Computed values

wurtzite AlN [P63mc], Ta on Al's site, charge +1, spin 1/2, about Cs symmetry, nucleus: Al with 4 N at 1.88 to 1.91 Å, 3.26 Å from the atom with the most spin; PBEsol on HSE06 geometries; aluminum-27 nuclear quadrupole coupling eQV_zz/h: 2.17 MHz; ∫(ρ↑ − ρ↓) dV over the atom's Voronoi cell: 0.016 electrons